First-principles data

DFT (PBEsol) run on InSc₂BN₄ in Cm, biaxially strained by -0.75% in the (010) plane finished: cell length a = 11.31 angstrom, b lattice parameter = 3.469 angstrom, lattice parameter c = 5.694 angstrom, mass density = 4.592 g/cc, average nearest-neighbor distance ⟨dNN⟩ = 1.830 angstrom, d_min(Sc–first shell) = 2.016 angstrom
SevenNet-l3i5 (machine-learned potential) run on PbZnTe₂ in R3̄m finished: average volume per atom = 29.4 Å³/atom